rev-vdW-DF2 predicts that a 3-layer stack of GaSe in AbbA BccB CbbC stacking (stacking listed bottom to top, anions in uppercase) (remark: not checked against measurements) has an E_VBM − E_vac (top side) of -5.527 eV and a conduction-band minimum (CBM) measured from the upper-surface vacuum level of -4.373 eV.
optB86b-vdW predicts that a 4-layer stack of BN in Ab Ca Ac Ca stacking (stacking listed bottom to top, anions in uppercase) (remark: not checked against measurements) has an E_VBM − E_vac (top side) of -6.003 eV and a conduction-band minimum (CBM) measured from the upper-surface vacuum level of -1.718 eV.